## Rb3ThBr7 (space group Cm)
r2SCAN+rVV10 results
energy above hull: 52 meV/atom
cohesive energy: 3.73 eV/atom
density: 4.05 g/cm³
formation energy with spin-orbit coupling: -1.976 eV/atom

## La$_2$Ni$_3$AuSb$_4$ (space group No. 115)
r²SCAN results
formation energy: -0.71 eV/atom

## Hf$_3$Au$_2$Ga$_4$ (space group No. 12)
r²SCAN results
electrons per atom (filled shells, Ga 4p): 2.4
band centre from the Fermi level (filled shells, Ga 4p): -3.79 eV

## In$_3$Se$_4$ (space group No. 166)
r2SCAN+rVV10 results
interband ε2 (3 eV): 7.7
interband ε2 (5 eV): 9.4

## Na$_4$FeH$_6$ (space group No. 128)
r²SCAN results
electron density of states mass: 1.4 m_e
effective density of conduction states at 300 K: 4.1e+19 per cm³
distance to the next conduction band: 0.00 eV
hole mass: 20 m_e
hole density of states mass: 29 m_e
effective density of valence states at 300 K: 4e+21 per cm³

## LaFe$_4$Ga$_8$ (space group No. 139)
r²SCAN results
field gradient Vzz (La): 10.8 ×10²¹ V/m²
field gradient's asymmetry (La): 0.00
quadrupole coupling size (La): 53.9 MHz
highest NQR line (La): 11.6 MHz
field gradient Vzz (Fe): -3.27 ×10²¹ V/m²
field gradient's asymmetry (Fe): 0.80

## SrRh$_2$H$_7$ (space group No. 65)
r²SCAN results
mean Bader basin volume (Sr): 17.6 Å³
mean Bader basin volume (Rh): 17.0 Å³
mean Bader basin volume (H): 5.2 Å³

## CdPo (space group No. 216)
r2SCAN+rVV10 results
elastic constant (C11): 45.8 GPa
elastic constant (C12): 33.3 GPa
elastic constant (C44): 15.8 GPa

## KVO$_2$(SO$_4$)·H$_2$O (space group No. 19)
r2SCAN shifted to the HSE06 gap results
refractive index at 589 nm (along a): 1.92
refractive index at 589 nm (along b): 1.87
refractive index at 589 nm (along c): 1.84

## K4Pu3TiSe8 (space group R-3m)
r2SCAN+rVV10 results
nearest neighbours (Ti–Se): 2.73 Å
nearest neighbours (Pu–Se): 2.91 Å
nearest neighbours (K–Se): 3.23 Å

## Sr$_2$Ni$_2$Cu (space group No. 166)
r2SCAN+rVV10 results
interband ε2 (3 eV): 5.7
interband ε2 (5 eV): 2.7

## Y$_2$CuAu$_3$Si$_4$ (space group No. 115)
r²SCAN results
volume: 17.9 Å³/atom

## BaMg$_2$ (space group No. 227)
r²SCAN results
formation energy: -0.08 eV/atom
experiment: BaMg2 (β): formation enthalpy -6.3 kJ/mol

## Rb$_4$Zr$_6$CCl$_{18}$ (space group No. 12)
r2SCAN+rVV10 results
bulk modulus: 16 GPa

## Nb5Au (space group Cmmm)
r²SCAN results
formation energy: -0.07 eV/atom

## MnFeAl$_4$ (space group No. 123)
r²SCAN results
net magnetic moment: 0.00 μB/atom

## Sn$_2$GeSe$_3$ (space group No. 71)
r2SCAN+rVV10 results
permittivity at 633 nm (ε1): 14
permittivity at 633 nm (ε2): 45

## C$_7$H$_{14}$Ag$_2$N$_4$S$_2$ (space group No. 2)
r2SCAN+rVV10 results
shear modulus: 6.3 GPa
Young's modulus: 16.8 GPa
Poisson ratio: 0.33
density: 2.39 g/cm³
hydrostatic bulk modulus: 15.2 GPa
universal anisotropy index: 3.1

## Rb$_2$U(PO$_4$)$_2$ (space group No. 147)
r2SCAN+U results
elastic constant (C15): 0.1 GPa

## SrCaTe$_2$ (space group No. 194)
r2SCAN+rVV10 results
volume: 34.6 Å³/atom

## La$_2$Rh$_4$ZnP$_3$ (space group No. 115)
r²SCAN results
states at the Fermi level per eV per atom of its element (La 5d): 0.54
states at the Fermi level per eV per atom of its element (La 4f): 0.077
states at the Fermi level per eV per atom of its element (Rh 4d): 0.64
states at the Fermi level per eV per atom of its element (Zn 3d): 0.013
states at the Fermi level per eV per atom of its element (P 3p): 0.31

## KAmO$_4$ (space group No. 15)
r2SCAN shifted to the HSE06 gap results
refractive index at 589 nm (along b): 2.53
refractive index at 589 nm (nearly perpendicular to the bc plane): 2.61
refractive index at 589 nm (at 3° from c): 3.16

## SrAlSnH (space group No. 156)
r²SCAN results
bulk modulus: 45 GPa

## Mg$_3$Ag$_4$In (space group No. 166)
r²SCAN results
volume: 18.4 Å³/atom

## GaVO$_4$ (space group No. 30)
r²SCAN results
shear modulus: 70.9 GPa
Young's modulus: 190 GPa
Poisson ratio: 0.34
density: 5.24 g/cm³
hydrostatic bulk modulus: 197 GPa
universal anisotropy index: 2.2

## Co$_2$ZnSn (space group No. 123)
r²SCAN results
sizes of spin moments (with spin-orbit coupling, Co): 1.10 μB

## Ca$_3$V$_5$O$_{12}$ (space group No. 15)
r2SCAN+U results
electron mass (at 19° from c): 5.7 m_e
electron mass (along b): 6.5 m_e
electron mass (at 19° from the normal to the bc plane): 11 m_e

## Ba3Ge2As4 (space group C2/c)
r2SCAN+rVV10 results
distance to the next valence band: 0.07 eV

## Y$_6$Ge$_2$AsSe$_3$ (space group No. 12)
r2SCAN+rVV10 results
interband ε2 (3 eV): 8.1
interband ε2 (5 eV): 7.7

## BaAgZr$_2$F$_{11}$ (space group No. 88)
r2SCAN shifted to the HSE06 gap results
onset of direct absorption at 1 per μm: 5.70 eV
calculated onset above band gap: 0.01 eV
onset of direct absorption at 10 per μm: 6.68 eV
direct absorption at 589 nm: 0.00 per μm
efficiency of an ideal solar cell 0.5 μm thick by direct absorption: 0.0 %

## Ba2Cu2UTe5 (space group #12)
r2SCAN+rVV10 results
calculated least direct gap: 0.43 eV
calculated band gap with spin-orbit coupling: 0.24 eV

## Ti$_8$V$_2$Fe (space group No. 12)
r²SCAN results
bulk modulus: 106 GPa